First-principles data

Sn4Ge7Si (P3m1, No. 156), biaxially strained by -2% in the (0001) plane by r2SCAN -> mean density of states in a window of roughly ±0.4 eV centred on E_F 0.156 states/eV per atom, average in-plane normal stress (+ tensile, − compressive) -2.754 GPa
rutile iridium oxide by r2SCAN -> mean density of states in a window of roughly ±0.4 eV centred on E_F 0.464 states/eV per atom
La3YPSbBi2 (Pm, No. 6) by r2SCAN+D3(BJ) -> mean density of states in a window of roughly ±0.4 eV centred on E_F 0.155 states/eV per atom, formation energy referenced to the P2/m phases of La4PSbBi2 and Y4PSbBi2 5.663 meV per atom
VZn2Ga (C2/m, No. 12) by r2SCAN -> mean density of states in a window of roughly ±0.4 eV centred on E_F 0.324 states/eV per atom
Hf3ZrTi2Au3Cu3 (Cmm2) by vdW-DF-cx -> mean density of states in a window of roughly ±0.4 eV centred on E_F 0.558 states/eV per atom
La3Y3Zn3AlSn2 (Imm2), on the lattice of La3Y3Zn3AlGa2 by r2SCAN -> mean density of states in a window of roughly ±0.4 eV centred on E_F 0.556 states/eV per atom
Ti3MoWAl (I4/mmm, No. 139) by r2SCAN+SOC -> mean density of states in a window of roughly ±0.4 eV centred on E_F 0.955 states/eV per atom, formation energy referenced to the P4/mmm phases of Ti3Mo2Al and Ti3W2Al 2.965 meV per atom
MnIr (Pmma) by HSE06 (remark: doubtful: it relaxed to a cell whose proportions differ from the given one's by over 8%) -> mean density of states in a window of roughly ±0.4 eV centred on E_F 0.663 states/eV per atom, largest atomic spin magnetic moment 4.176 μ_B
CuSn4 (Ccce, No. 68) by rSCAN -> mean density of states in a window of roughly ±0.4 eV centred on E_F 0.409 states/eV per atom
ordered Hf0.5Ti0.5Te3 (Pm, No. 6) by r2SCAN+D3(BJ)-ATM -> mean density of states in a window of roughly ±0.4 eV centred on E_F 0.281 states/eV per atom, formation energy referenced to the P21/m phases of HfTe3 and TiTe3 3.327 meV per atom
Nb5Cr (Cmmm, No. 65) by LDA (VWN) -> mean density of states in a window of roughly ±0.4 eV centred on E_F 1.257 states/eV per atom
YZr2Pt2Rh (I4mm, No. 107) by r2SCAN -> mean density of states in a window of roughly ±0.4 eV centred on E_F 0.698 states/eV per atom, max. Γ phonon freq. (computed cell) 203.6 cm-1
Nb3WAl2 (P4/mmm, No. 123) by WC -> mean density of states in a window of roughly ±0.4 eV centred on E_F 0.764 states/eV per atom
LaNiPdAs2 (F222, No. 22) by HSE06 -> mean density of states in a window of roughly ±0.4 eV centred on E_F 0.270 states/eV per atom, max. Γ phonon freq. (computed cell) 230.8 cm-1, formation energy referenced to the I4/mmm phases of LaNi2As2 and LaPd2As2 41.14 meV per atom
Au2Ag8InSb (C2/m) by HSE12 (remark: doubtful) -> mean density of states in a window of roughly ±0.4 eV centred on E_F 0.201 states/eV per atom
Nb5Mo (Cmmm) by HSE06 -> mean density of states in a window of roughly ±0.4 eV centred on E_F 0.949 states/eV per atom
BaMn2Bi2O (P4/mmm, No. 123) by r2SCAN -> mean density of states in a window of roughly ±0.4 eV centred on E_F 0.445 states/eV per atom, max. Γ phonon freq. (computed cell) 411.7 cm-1, largest atomic spin magnetic moment 3.968 μ_B
V2Ru2Pt3Au (Fmmm) by PBEsol -> mean density of states in a window of roughly ±0.4 eV centred on E_F 0.975 states/eV per atom, DOS spin polarization near E_F 28.35 %, shear modulus (VRH average) 142.7 GPa, Hill Young's modulus E_H 365.2 GPa, max. Γ phonon freq. (computed cell) 244.5 cm-1, largest atomic spin magnetic moment 0.601 μ_B
CoRh2Ni3Zn6 (Immm, No. 71) by SOGGA -> mean density of states in a window of roughly ±0.4 eV centred on E_F 0.581 states/eV per atom, formation energy referenced to the Fm-3m phases of RhNiZn2 and CoNiZn2 3.081 meV per atom
Pt10InSn (C2/m, No. 12) by TPSS -> mean density of states in a window of roughly ±0.4 eV centred on E_F 0.840 states/eV per atom
MnFeIn2 (P4/mmm, No. 123) by LDA -> mean density of states in a window of roughly ±0.4 eV centred on E_F 1.005 states/eV per atom, DOS spin polarization near E_F -48.61 %, largest atomic spin magnetic moment 2.812 μ_B
Sc8In (I4/mmm, No. 139) by r2SCAN -> mean density of states in a window of roughly ±0.4 eV centred on E_F 1.568 states/eV per atom
LaAuAl (Imm2, No. 44) by PBEsol -> mean density of states in a window of roughly ±0.4 eV centred on E_F 0.660 states/eV per atom, shear modulus (VRH average) 31.77 GPa, Hill Young's modulus E_H 83.94 GPa, max. Γ phonon freq. (computed cell) 277.8 cm-1, intraband plasma frequency ω_p (isotropic average) 3.097 eV, ρ_0λ averaged over transport directions 20.70 10⁻¹⁶ Ω m²
Hf3WO8 (Immm, No. 71), lattice fixed to that of Ir3WO8 by r2SCAN -> mean density of states in a window of roughly ±0.4 eV centred on E_F 0.461 states/eV per atom